First-principles data

Compound, Symmetry, Method, Bulk modulus [GPa]
Sc3Ti2Ta2AlB8C2, P-6m2, r2SCAN+rVV10, 215